Simulation summary

Q: What does transition-state theory on ωB97M-V//r2SCAN+rVV10 give for the reaction C10H23OSi* + H* → C10H24OSi at a full inhibitor layer of (dimethylamino)dimethyl(octyl)silane (bound by SiMe2(nOct)(NMe2) + H* → SiC10H23* + C2H7N; 2.8 per nm²) on amorphous SiO2 with 4.1 OH per nm² (1.45 nm² cell) (remark: r2SCAN+rVV10 missed its lab check on layers' densities and losses; a higher saddle may lie on the way; an unconfirmed saddle; one patch of a glass that a learned potential made; the slab has a lower form; with estimated vibrations)?
A: The Arrhenius activation energy of the forward reaction at 250 °C is 1.76 eV, the log10 of the forward rate constant in s⁻¹ at 250 °C is -3.5 and the log10 of the reverse rate constant in s⁻¹ at 250 °C is 12.6.

Task: estimate the r2SCAN+rVV10 result for an inhibitor layer of trimethoxy(propyl)silane (bound by Si(nPr)(OMe)3 → SiC6H15O3* + ½ H2) on uncovered cubic TaN(100) in a distorted form (surface cell area 1.54 nm²) (remark: this method missed its lab check on layers' densities and losses; its electronic state is in doubt).
Answer: reaction energy per added molecule from 0 to 0.6 per nm² -3.09 eV

Task: estimate the transition-state theory on HSE06-D3(BJ)//r2SCAN+rVV10 result for the reaction [C6H5N]H* + ZnEt2 → [C6H5N]ZnEt* + C2H6 (ZnEt2 = diethylzinc) at a full inhibitor layer of aniline (bound by aniline + OH* → C6H6N* + H2O; 4.5 per nm²), less one molecule per cell, on amorphous Al2O3 with 7.2 OH per nm² (1.11 nm² cell, gas at 10 Pa) (remark: not checked against measurements; an unconfirmed saddle; crowded by its periodic images; one patch of a glass that a learned potential made; the slab has a lower form; with estimated vibrations).
Answer: base-10 logarithm of the unimolecular rate constant from the adsorbed state in s⁻¹ at 250 °C -2.7

Task: estimate the rev-vdW-DF2//r2SCAN+rVV10 result for the reaction [C6H5O]* + Hf(NMe2)4 → NMe2* + [C6H5O]Hf(NMe2)3 (Hf(NMe2)4 = tetrakis(dimethylamido)hafnium) at a full inhibitor layer of phenol (bound by phenol → C6H5O* + H*; 1.7 per nm²), less one molecule per cell, on amorphous Si3N4 with 4.3 NH2 and 4.3 NH per nm² (1.16 nm² cell) (remark: not checked against measurements; from a constrained structure, not a true saddle; its edge-sharing tetrahedra may be unusually reactive; one patch of a glass that a learned potential made; the slab has a lower form).
Answer: TS energy relative to separated reactants 0.36 eV and reaction barrier from the adsorbed state 1.29 eV

Task: estimate the transition-state theory on r2SCAN+rVV10 result for the reaction [C2H5S]* + Mo(CO)6 → [C2H5S]Mo(CO)5* + CO at a full inhibitor layer of ethanethiol (bound by EtSH → C2H5S* + ½ H2; 5.0 per nm²), less one molecule per cell, on bare TiN(100) slab (10 Pa gas pressure, 1.78 nm² cell) (remark: not checked against measurements; other bonds change too; with estimated vibrations).
Answer: log10 of the net rate per site in s⁻¹ at 150 °C, ignoring competing reactions -6.0, log10 of the net rate per site in s⁻¹ at 250 °C, ignoring competing reactions -5.2 and log10 of the net rate per site in s⁻¹ at 350 °C, ignoring competing reactions -4.7

Q: What does transition-state theory on r2SCAN+rVV10 give for the reaction Cl* + MoF6 → F* + MoF5Cl on chlorinated monoclinic HfO2(-111), with 2.3 terminal Cl and 6.9 bridging Cl per nm² (1.31 nm² cell, gas at 10 Pa) (remark: this method missed its lab check on sticking probabilities; includes the strain of a crowded layer; the saddle covers only part of the step)?
A: The log10 of the net rate per site in s⁻¹ at 150 °C, ignoring competing reactions is -7.1, the log10 of the net rate per site in s⁻¹ at 250 °C, ignoring competing reactions is -6.0, the log10 of the net rate per site in s⁻¹ at 350 °C, ignoring competing reactions is -5.1 and the log10 of the net rate per site in s⁻¹ at 450 °C, ignoring competing reactions is -4.5.

Task: estimate the transition-state theory on rev-vdW-DF2//r2SCAN+rVV10 result for the reaction Al(iBu)3 → Al(iBu)2* + iBu* (Al(iBu)3 = triisobutylaluminium) at a full inhibitor layer of aniline (bound by aniline → C6H6N* + ½ H2; 1.9 per nm²), less one molecule per cell, on Ru(0001) (clean surface) (10 Pa gas pressure, 1.57 nm² cell) (remark: not checked against measurements; from a constrained structure, not a true saddle; with estimated vibrations).
Answer: log10 of the reverse rate constant in s⁻¹ at 250 °C 9.2 and log10 of the forward turnover frequency in s⁻¹ at 250 °C, neglecting the reverse reaction 4.2

Task: estimate the optB88-vdW//r2SCAN+rVV10 result for the reaction MoCl5 → MoCl5* (between the inhibitors) at a full inhibitor layer of butylphosphonic acid (bound by BuPO3H2 → PC4H10O3* + ½ H2; 5.4 per nm²), less one molecule per cell, on Co(0001) (clean surface) (surface cell area 1.47 nm²) (remark: not checked against measurements; the inhibitors move aside, over an unknown barrier; the top may be a constrained point on the way into the layer).
Answer: TS energy relative to separated reactants -0.03 eV

Task: estimate the r2SCAN+rVV10 result for the reaction N-H* + Hf(NMe2)4 → N-Hf(NMe2)3* + HNMe2 (Hf(NMe2)4 = tetrakis(dimethylamido)hafnium) at a full inhibitor layer of (dimethylamino)trimethylsilane (bound by SiMe3(NMe2) + H* → SiC3H9* + C2H7N; 2.5 per nm²), less one molecule per cell, on amorphous Si2N2O slab bearing NH2 (1.7 nm⁻²), OH (3.4 nm⁻²) and NH (3.4 nm⁻²) (surface cell area 1.18 nm²) (remark: one patch of a glass that a learned potential made; the slab has a lower form).
Answer: Bader charge of the reacting H atom at the transition state 0.49 e and Bader charge of the reacting Hf atom at the transition state 2.45 e

Task: estimate the transition-state theory on optB88-vdW//r2SCAN+rVV10 result for bis(ethylcyclopentadienyl)ruthenium adsorbed on a full inhibitor layer of 1-hexene (bound by BuCHCH2 → C6H11* + ½ H2; 2.7 per nm²) on Cu(111) (clean surface) (surface cell area 1.48 nm²) (remark: not checked against measurements; with estimated vibrations).
Answer: activation energy for molecular desorption from the Arrhenius equation at 250 °C 0.99 eV, common logarithm of k_des in s⁻¹ for the molecularly adsorbed species leaving intact at 150 °C 6.5, common logarithm of k_des in s⁻¹ for the molecularly adsorbed species leaving intact at 250 °C 8.8 and common logarithm of k_des in s⁻¹ for the molecularly adsorbed species leaving intact at 350 °C 10.3

Q: What does r2SCAN+rVV10 give for tetrakis(dimethylamido)hafnium adsorbed on a full inhibitor layer of imidazole (bound by imidazole → C3H3N2* + ½ H2; 6.1 per nm²), less one molecule per cell, on W(110) (clean surface) (surface cell area 1.48 nm²) (remark: the inhibitors move aside, over an unknown barrier)?
A: The smallest adsorbate–inhibitor H–H separation is 2.12 Å, the height of the precursor Hf atom above the topmost heavy atom of the undisturbed layer is 3.2 Å and the net molecular charge in the adsorbed state (Bader partitioning) is -0.01 e.

Q: What does transition-state theory on optB88-vdW//r2SCAN+rVV10 give for the reaction Hf(NEtMe)4 → C12H31HfN4* + H* (by C-H scission, on the surface's metal atoms; Hf(NEtMe)4 = tetrakis(ethylmethylamido)hafnium) on (2×1) oxygen-covered Mo(110) surface (½ ML in threefold sites) (10 Pa gas pressure, 1.12 nm² cell) (remark: r2SCAN+rVV10 missed its lab check on sticking probabilities; crowded by its periodic images; other bonds change too; with estimated vibrations)?
A: The Arrhenius activation energy of the surface reaction starting from the adsorbed state at 250 °C is 0.23 eV, the base-10 logarithm of the unimolecular rate constant from the adsorbed state in s⁻¹ at 250 °C is 11.5, the log10 of the reverse rate constant in s⁻¹ at 250 °C is 11.2 and the log10 of the probability of reaction per gas-surface collision at 250 °C is 0.0.